First-principles data

Calculations on a neutral O vacancy in BaLaNO (Pmc21) (32-atom cell) with hybrid DFT (HSE06) yield an average outward displacement of the defect's nearest neighbors of 0.129 Å and a maximum atomic displacement in the host lattice of 0.181 Å.